First-principles data

formula & symmetry & method & remark & result \\
\hline
hexagonal Ga2TeS & P6_3mc, #186 & LDA & - & calculated lowest direct bandgap 0.573 eV \\
tetragonal Y2O2BrI & P4mm, #99 & MACE-MPA-0+D3(BJ) (machine-learned potential) & doubtful: it relaxed to a cell whose proportions differ from the given one's by over 8% & bulk modulus K 56 GPa \\